crystal & space group & theory & result \\
\hline
InAl2P2Sb & I-4m2 & LAK & mh* (harmonic average over directions) 0.270 m_e \\
ScSiGeTaO8 & I-4m2 & vdW-DF2 & mh* (harmonic average over directions) 2.977 m_e; energy relative to the composition-weighted average of ScSi2TaO8 and ScGe2TaO8 in their I-4m2 forms 11.34 meV atom⁻¹ \\
IrPS3Se & C2/m, monoclinic & rVV10 & mh* (harmonic average over directions) 0.976 m_e; Voigt–Reuss–Hill shear modulus 19.34 GPa; aggregate Young's modulus Y (VRH) 49.91 GPa; VRH Poisson's ratio 0.290 \\
Zn2SiGeP3Sb & P1 & HISS & mh* (harmonic average over directions) 0.243 m_e; Voigt–Reuss–Hill shear modulus 53.62 GPa; aggregate Young's modulus Y (VRH) 132.4 GPa; maximum phonon frequency at Γ (simulation cell) 487.1 cm^-1; VRH Poisson's ratio 0.235; isotropic aggregate VP 5.940 km/s \\
MgPb4Se5 & C2/m & DFT-PBEsol & mh* (harmonic average over directions) 0.158 m_e; Voigt–Reuss–Hill shear modulus 28.39 GPa; aggregate Young's modulus Y (VRH) 72.37 GPa; VRH Poisson's ratio 0.275; isotropic aggregate VP 3.439 km/s \\
SnGe3Se4S4 & P1, triclinic & r2SCAN+D3(BJ) & mh* (harmonic average over directions) 0.566 m_e; energy relative to the composition-weighted average of GeSeS and SnSeS in their Pc forms 1.386 meV atom⁻¹ \\
NaRhSe2 & R-3m, rhombohedral & TM & mh* (harmonic average over directions) 1.684 m_e \\
Pb2Sn4Zn2SeS7 & P1, triclinic & DFT-PBEsol & mh* (harmonic average over directions) 0.372 m_e; energy relative to the composition-weighted average of PbSn2ZnS4 and PbSn2ZnSe4 in their Cm forms -1.713 meV atom⁻¹ \\